Calculated properties

According to r²SCAN+rVV10, CaSn2ZnS4 [P4mm] (at 2 GPa) has a lattice parameter a of 4.785 Å, a c of 7.679 Å, a crystal density of 4.449 g/cc, an average nearest-neighbor distance of 2.583 Å and an average S-site bond length (first coordination sphere) of 2.607 Å.